Calculated properties

At the r2SCAN level, BeZr6Cl12 (R-3, no. 148) shows an optical permittivity ε_opt of 5.07, a lowest zone-centre optical mode frequency of 70 cm⁻¹ and a frequency of the highest optical mode at the Γ point (LO–TO splitting included) of 708 cm⁻¹.
According to the Bethe-Salpeter equation (on r2SCAN's bands, from G0W0's gap), NaZn2(HPO4)(PO4) (P-1, no. 2) has a calculated optical gap (first bright exciton, based on the G₀W₀ band gap) of 7.04 eV.
According to phonons alone in r2SCAN, at 300 K, Zr3Zn3N (Fd-3m, no. 227) has a conduction-electron mean free path at 300 K calculated with r2SCAN plus any correction for spin-orbit interaction of 3.0 nm and a ρ_ph(300 K) from r2SCAN with any SOC correction of 127.89 μΩ-cm.
At the r2SCAN level, Hf3Sn (P6_3/mmc, no. 194) shows a formation energy from the elements of -0.3 eV/atom.